First-principles data

Formula  Symmetry  Functional  Heat of formation [eV/atom]
rhombohedral strontium zinc antimonide SrZn3Sb3  R-3  r²SCAN+rVV10  -0.37
monoclinic PbRb2Ge2S6  C2/c  r²SCAN+rVV10  -0.89
orthorhombic scandium iron phosphide Sc3Fe4P4  Immm  r²SCAN  -0.95
MgAl2VO6  P1  r²SCAN+U  -3.02
La4Pt3Ga  Pmm2  r²SCAN  -1.10
orthorhombic calcium copper fluoride CaCuF4  Cmc2_1  r²SCAN+U  -3.00
tetragonal beryllium indium selenide BeIn2Se4  I-42m  r²SCAN+rVV10  -0.75
monoclinic CsC6HO4Cl2·2H2O  P2_1/c  r²SCAN+rVV10  -0.82
Zr2Mn3Ni  R-3m  r²SCAN  -0.25
orthorhombic lanthanum iridium telluride La7Ir2Te2  Imm2  r²SCAN  -1.00
tetragonal Pb4GeS5  I4  r²SCAN+rVV10  -0.56
orthorhombic V2O9P2  Pnma  r²SCAN+U  -2.42
monoclinic intermetallic Y2AuZn  Pm  r²SCAN  -0.66
rhombohedral lithium magnesium tin chloride Li2MgSnCl6  R3  r²SCAN  -1.78
monoclinic C6H4CdNO5P  P2_1/c  r²SCAN+rVV10  -0.78
tetragonal intermetallic SrCa4Pd5  P4/mmm  r²SCAN  -0.63